DFT results

- amorphous SiO2 surface carrying 4.1 × 10¹⁴ OH/cm², band of the symmetric C-H stretch of CH2 bonded to two C (one mode per cell) at the reacting site before the step O-H* + O-Ru(EtCp)* → (O)2Ru* + EtCpH (earlier: Ru(EtCp)(dmpd) binds at O-H and loses dmpd as Hdmpd; dmpd = 2,4-dimethylpentadienyl), cell area 1.5 nm²: PBEsol (remark: one small patch, and a learned potential made the glass) average interatomic distance in the bonds that stretch 1.109 Å